DFT results

| Compound | Space group | Functional | Result |
|---|---|---|---|
| Hg3GaBr4 | P-1 | r2SCAN+rVV10 | mean atomic volume 29.8 Å³ per atom |
| PbMnF6 | R-3 | r2SCAN+U | mass per unit volume 5.08 g/cm3; ΔE vs. competing phases 154 meV atom⁻¹ |